r2SCAN+rVV10 predicts that I-42d AgInS2(110) on P4mm BaTiO3(110) has a work of separation of 1.21 J/m2, a minimum interfacial distance of 2.20 Å and an interface dipole potential step ΔV of 1.25 eV.

r2SCAN+rVV10 predicts that the bcc W(110)/MoSi2-type OsAl2(101) interface, lattice match 3 has a minimum interfacial distance of 2.48 Å and an interface dipole potential step ΔV of 0.785 eV.

r2SCAN+rVV10 with HSE06 band edges predicts that rhombohedral BaTiF6(10-10) on top of monoclinic TaON(100) has a band offset VBM(BaTiF6) − VBM(TaON) of -3.84 eV and a band offset CBM(BaTiF6) − CBM(TaON) of -0.275 eV.

r2SCAN+rVV10 with HSE06 band edges predicts that chalcopyrite MgGeAs2(100) on top of cubic Si(110), lattice match 3 has a band offset VBM(MgGeAs2) − VBM(Si) of -0.129 eV and a band offset CBM(MgGeAs2) − CBM(Si) of 0.268 eV.

r2SCAN+rVV10 with HSE06 band edges predicts that antifluorite K2S(111) on top of hexagonal MoTe2(0001) has a band offset VBM(K2S) − VBM(MoTe2) of 0.215 eV and a band offset CBM(K2S) − CBM(MoTe2) of 2.36 eV.

r2SCAN+rVV10 with HSE06 band edges gives β-Mg2V2O7(001) contacted by cubic LaRu2(111) (remark: this method failed a lab check: a barrier's change between two metals on one substrate) a φ_Bn of 0.389 eV and a φ_Bp of 3.83 eV.

r2SCAN+rVV10 with HSE06 band edges gives monoclinic YNbO4(010) on top of cubic SrO(100) a band offset VBM(YNbO4) − VBM(SrO) of -1.11 eV and a band offset CBM(YNbO4) − CBM(SrO) of -0.696 eV.

r2SCAN+rVV10 gives the cubic Ba3SnO(110)/monoclinic Cu2SnS3(010) interface (remark: this method failed a lab check: work of separation) a work of separation of 1.59 J/m2.

r2SCAN+rVV10 with HSE06 band edges predicts that cubic SrCl2(111) contacted by tetragonal TaO2(100) (remark: this method failed a lab check: a barrier's change between two metals on one substrate) has a φ_Bn of 2.34 eV and a φ_Bp of 4.31 eV.

r2SCAN+rVV10 with HSE06 band edges gives antifluorite Na2O(111) contacted by fcc Ag(111) (remark: this method failed a lab check: a barrier's change between two metals on one substrate) a φ_Bn of 2.26 eV and a φ_Bp of 1.33 eV.

r2SCAN+rVV10 predicts that the δ-NbN(100)/tetragonal FePt(001) interface has a work of separation of 2.86 J/m2, a minimum interfacial distance of 2.48 Å and an interfacial contact potential of -1.99 eV.

r2SCAN+rVV10 with HSE06 band edges predicts that the Re(10-10)–monolayer HfSe2 interface (remark: this method failed a lab check: a barrier's change between two contacts, against spectra) has a φ_Bn of 0.371 eV and a φ_Bp of 0.765 eV.

r2SCAN+rVV10 with HSE06 band edges gives monoclinic ScTaO4(110) on top of cubic InP(110) a band offset VBM(ScTaO4) − VBM(InP) of -2.86 eV and a band offset CBM(ScTaO4) − CBM(InP) of 1.55 eV.

r2SCAN+rVV10 with HSE06 band edges gives R-3m RbLuS2(10-11) on P63/mmc MoTe2(0001), fit 2 a band offset VBM(RbLuS2) − VBM(MoTe2) of -0.411 eV and a band offset CBM(RbLuS2) − CBM(MoTe2) of 1.61 eV.

r²SCAN gives the TaC/InP(001) interface an interface energy per unit area of 1.09 J/m2.

r2SCAN+rVV10 with HSE06 band edges gives tetragonal ZnGeAs2(101) on top of hexagonal MoS2(0001) a band offset VBM(ZnGeAs2) − VBM(MoS2) of 0.715 eV and a band offset CBM(ZnGeAs2) − CBM(MoS2) of 0.290 eV.